formula, symmetry, case, method, remark, result, experiment
ZrGeO4, I41/a, O vacancy, DD-RSH-CAM, further charges may be stable, (2+/0) defect level above the top of the valence band 3.87 eV; (2+/0) defect level below the bottom of the conduction band 3.10 eV, -
zinc sulphide (ZnS), "P3m1, #156", "nitrogen on the sulfur site (N_S), Wyckoff 1b, x = 1/3, y = 2/3, z = 0.84, at the chemical potential limit most favourable to the defect", r2SCAN with HSE06 band edges, further charges may be stable, energy of formation for net charge +1 with the electron chemical potential at the VBM 2.83 eV; energy of formation for net charge -1 with the electron chemical potential at the VBM 3.17 eV, -
MnNbS4, P2/m, -, r2SCAN+rVV10, -, exfoliation energy per unit area 20.0 meV Å⁻²; E_exf per atom 68 meV/atom; exfoliation energy E_exf referenced to a more stable stacking sequence 22.2 meV Å⁻²; single-layer electronic density of states at the Fermi energy 0.33 per eV per atom; monolayer work function 5.65 eV, -
polar orthorhombic hafnia, "Pca21, #29", scandium-titanium pair (Sc_Hf–Ti_Hf), HSE06, -, total magnetic moment in charge state 0 1 μ_B; total magnetic moment in charge state -1 0 μ_B; total magnetic moment in charge state -2 1 μ_B; total magnetic moment in charge state -3 2 μ_B, -
monoclinic zirconium dioxide, "P21/c, #14", calcium-titanium pair (Ca_Zr–Ti_Zr), HSE06, the host may rearrange around Ca_Zr–Ti_Zr(+1); a lower state of Ca_Zr–Ti_Zr(+1) may be missing, total magnetic moment in charge state +1 1 μ_B, -
(1 0 0) Ba2HgS3 surface, "Pnma, #62", "Ba termination above S, from the bulk band edges", r2SCAN+rVV10, -, ionization potential (IP) 4.79 eV, -
(1 1 0) ZrPd5 surface, "Cmmm, #65", "half a plane of Pd termination above Pd, Pd and Zr", r2SCAN, -, outward displacement of the outermost Pd atoms relative to the slab centre -0.16 Å, -
wurtz-stannite AgCd2GaS4, -, "silver interstitial migration, ion charge: 1, path: the easiest", r2SCAN on a learned potential's paths, -, activation barrier for hopping 0.17 eV, -
boron subarsenide (B6As), "R-3m, #166", tin on the arsenic site (Sn_As), r2SCAN with HSE06 band edges, further charges may be stable, emission linewidth at room temperature for electron capture by the 0 charge state 0.32 eV, -
Na2CaZrSi2O7F2, "P21/c, #14", lanthanum on the calcium site (La_Ca), HSE06, further charges may be stable, (+/0) defect level above the top of the valence band 6.09 eV; (+/0) defect level below the bottom of the conduction band 0.64 eV, -
Ba2RhZn, R3m, -, r2SCAN+rVV10, -, strain ε of the layer when freed from the bulk 0.7 %; repeat distance per layer in the bulk 8.35 Å; distance of closest approach between atoms of different layers 4.87 Å, -
(0 1 0) MgCdTe2 surface, "Cm, #8", MgCdTe2 termination above MgCdTe2, r2SCAN+rVV10, -, isotropic surface stress f (tensile positive) 0.2 N/m, -
Pt2ZrGa, Cmcm, dilute Si solute, r2SCAN, it replaces Ga, E_sol at the solubility limit 0.04 eV; ΔV on adding the solute -2.2 Å³ per solute atom, -
SiB3, Imma, "(110) surface, ending in half a plane of B over Si and 2 B, from the bulk band edges", r2SCAN, -, electron affinity 3.61 eV, -
ZnP2S6, "C2/c, #15", sulfur-on-zinc antisite defect (S_Zn), r2SCAN with HSE06 band edges, further charges may be stable, number of unpaired electrons in the +1 charge state 1; number of unpaired electrons in the 0 charge state 0.00; number of unpaired electrons in the -1 charge state 1; number of unpaired electrons in the -2 charge state 0.00, -
(1 1 0) cubic nickel(II) oxide surface, -, "NiO termination above NiO, from the bulk band edges", r2SCAN+U, -, electron affinity 2.30 eV, NiO (Fm-3m): electron affinity 1.8 eV (given as conduction band level)